Calculated properties

Q: What does HSE06 on r2SCAN geometries give for MgZnO2 (Pmc21) with W on 12.5% of the Zn sites (2.6×10²¹ cm⁻³) (ordered alloy, periodic array of neutral dopants, at the undoped r2SCAN lattice, site symmetry m, no spin-orbit coupling) (remark: not checked against measurements; the host is distorted throughout the cell; another form is close in energy, and other methods may prefer it; the valence band edge is ill-defined)?
A: The mean energy of the second-lowest minority-spin W d level in the conduction band (above the valence band edge) is 8.27 eV, the bottom of the second-lowest minority-spin W d level in the conduction band (above the valence band edge) is 7.75 eV, the top of the second-lowest minority-spin W d level in the conduction band (above the valence band edge) is 8.95 eV, the filling of the second-lowest minority-spin W d level in the conduction band is 0.0 % and the share on W of the second-lowest minority-spin W d level in the conduction band is 34 %.